Simulation summary

With SevenNet-l3i5 (machine-learned potential), we obtain for Hf4ZnSnC2 in P-6m2 a VRH shear modulus G of 57.13 GPa, an E_VRH of 149.8 GPa, a second-order elastic constant C11 of 210.0 GPa, a second-order elastic constant C12 of 101.6 GPa, a second-order elastic constant C13 of 95.18 GPa and a second-order elastic constant C33 of 189.7 GPa.
Calculations on GaMo2C in R3m, no. 160 with SevenNet-0 (machine-learned potential) yield a VRH shear modulus G of 50.53 GPa, an E_VRH of 138.3 GPa, a second-order elastic constant C11 of 250.8 GPa, a second-order elastic constant C12 of 129.3 GPa, a second-order elastic constant C13 of 139.4 GPa and a second-order elastic constant C33 of 263.9 GPa.
With SevenNet-0 (machine-learned potential), we obtain for Li2Zn2PSb in R3m a VRH shear modulus G of 16.39 GPa, an E_VRH of 43.36 GPa, a second-order elastic constant C11 of 68.01 GPa, a second-order elastic constant C12 of 38.20 GPa, a second-order elastic constant C13 of 27.15 GPa and a second-order elastic constant C33 of 52.54 GPa.
With DFT (PBEsol), we obtain for CsSbI6 in R-3m a VRH shear modulus G of 6.42 GPa, an E_VRH of 17.04 GPa, a Poisson's ratio (Hill) of 0.326, a longitudinal wave velocity of the polycrystalline aggregate of 2.233 km/s, a polycrystalline shear wave velocity of 1.135 km/s and a Debye temperature ΘD from the average sound velocity of 108.7 K.